Calculated properties

Within RPBE//r2SCAN+rVV10, the reaction InCl3(g) → InCl2* + Cl* (dissociative adsorption; the two halves go to neighbouring atoms of two dimers in one row) at whichever two nearby dimer atoms give the lowest path (bare Si and bare Si) on clean Si(001)-2×1 (2.36 nm² cell) (remark: r2SCAN+rVV10 missed its lab check on barriers; a barrierless path may exist; a higher saddle may lie on the way; a lower path may exist; a state with two lone dangling bonds may have a lower, spin-polarized form; its electronic state is in doubt; other bonds change too; the saddle covers only a later part of the step; the saddle covers only part of the step; the saddle may be that of another motion) is found to have an energy barrier of the reverse step of 0.06 eV.

wurtzite-type ZnO with lithium substituted on 4.17% and aluminum on 4.17% of the cation sites (zero external stress, single Zn44Li2Al2O48 SQS cell, concerted ferroelectric switching via layered hexagonal geometry) was studied in DFT-r2SCAN (remark: not checked against measurements), where its polarization reversal barrier equals 107.6 meV per formula unit, its energy of the switched state relative to the initial state, with the dopant sites unchanged equals -0.9 meV per formula unit and its spontaneous polarization Ps (half the switched charge along c) equals 85.3 μC/cm².

Within RPBE, Ni in place of Al at the Σ = 3 (112) symmetric tilt grain boundary (tilt axis [1-10]) in L1_2 Al3Sc (area per solute atom of 1.64 nm²) (remark: not checked against measurements) is found to have an E_seg,min (from a substitutional site in bulk Al3Sc, negative if bound) of -0.12 eV.

Within rev-vdW-DF2, HCOOH(ads) on Rh(211) with an initial EtCp coverage of 1.7 per nm² (surface cell area 1.78 nm²) (remark: this method missed its lab check on clean surfaces; the clean surface's cell may differ in width) is found to have a change in E_ads with respect to the pristine surface (positive = less strongly bound) of 0.00 eV.

gaseous SiCl(NH2)2 (name: diamidochlorosilicon) was studied in binary-encounter-Bethe (BEB) theory on G0W0 levels//ωB97X-D3(BJ) (remark: not checked against measurements), where its position of the maximum in the electron ionisation cross-section equals 70 eV.

the gas-phase ligand exchange SiF4 + BCl3 → SiClF3 + BCl2F was studied in r2SCAN-D4//ωB97X-D3(BJ) (remark: not checked against measurements), where its ΔH‡ (298 K, singlet path, vs. separated reactants) equals 107.4 kJ mol⁻¹.

Within ωB97X-D3(BJ), the transition state of the gas-phase protolysis MoO2I2 + HN(CH3)2 → MoO2(N(CH3)2)I + HI (reaction path with spin multiplicity 1) is found to have an imaginary frequency magnitude of 615 cm^-1 and a Hirshfeld charge of the first reactant fragment of -0.21 e.

Within HSE06 on r2SCAN geometries, a Ga atom (bonded to 4 O; 3.92 Å from the defect) at an O vacancy with one H 4.0 Å away (charge -1; as H on metal; the missing O was bonded to 1 In, 1 Ga and 1 Zn; the metals nearest to the vacant site are Ga at 1.4 Å, In at 1.7 Å, Zn at 2.2 Å, Zn at 3.3 Å and In at 3.5 Å) in amorphous InGaZnO4 (remark: such values missed their lab check; a learned potential made the glass; metals trap two of the electrons, and in HSE06 such forms are almost never as stable as charge +1) is found to have a ⁷¹Ga NMR quadrupolar coupling parameter C_Q of 22.7 MHz.

Within HSE06 on r2SCAN geometries, an O atom (bonded to 1 In, 1 Ga and 1 Zn; 3.34 Å from the defect) at an O vacancy (charge 0; the missing O was bonded to 2 In and 2 Zn; nearest metals In at 1.6 Å, Zn at 1.8 Å, In at 2.3 Å, Zn at 2.5 Å and Zn at 3.4 Å) in amorphous In-Ga-Zn-O (In:Ga:Zn = 2:1:3) (remark: such values missed their lab check; a learned potential made the glass) is found to have a nuclear quadrupole coupling constant C_Q of ¹⁷O of 3.18 MHz.

Within DFT-r2SCAN, C on B's site next to a vacancy of B in h-BN (P63/mmc) (at the measured lattice, charge -2) (remark: such values missed their lab check, which had only other elements) is found to have a defect-induced change in the 1s binding energy of one boron atom 2.1 Å from the center of the defect (initial-state model, relative to the perfect crystal) of -1.65 eV, a defect-induced change in the 1s binding energy of one boron atom 2.2 Å from the center of the defect (initial-state model, relative to the perfect crystal) of -1.70 eV, a defect-induced change in the 1s binding energy of one boron atom 2.5 Å from the center of the defect (initial-state model, relative to the perfect crystal) of -1.81 eV, a defect-induced change in the 1s binding energy of one boron atom 2.6 Å from the center of the defect (initial-state model, relative to the perfect crystal) of -1.76 eV, an initial-state B 1s BE shift vs. pristine bulk (one atom at 2.8 Å from the defect center, lower-valued of 2 distinct environments there) of -2.82 eV and a B 1s BE shift vs. defect-free bulk in the initial-state approximation (single atom 2.8 Å from the defect centre, higher-valued of 2 environments at this distance) of -2.56 eV.

Within DFT-r2SCAN, a Si atom occupying a La lattice site in A-type lanthanum oxide (spin-polarized, total moment 0 μB at charge state +1 and 1 μB at charge state 0) (remark: one charge is never the lowest (negative U); depends on the cell's size; such values missed their lab check) is found to have a ΔE_rel at q = +1, initial geometry q = 0 of 0.95 eV, a mean number of phonons emitted (Huang–Rhys factor) on relaxing in charge state +1 from the charge 0 geometry of 30, an effective phonon frequency ħΩ for charge state +1 in the +1/0 configuration coordinate diagram of 25 meV and an effective phonon frequency ħΩ for charge state 0 in the +1/0 configuration coordinate diagram of 24 meV.

Within rev-vdW-DF2, Ir substituting for one Pd atom in the first layer of the Pd(100) surface is found to have a perpendicular height of iridium measured from the outermost atoms of the clean surface of -0.21 Å, an off-site relaxation distance of iridium of 0.21 Å, a shortest Ir–Pd distance of 2.63 Å, a q_Bader(Ir) of -0.02 e and a largest atomic displacement in the host lattice of 0.13 Å.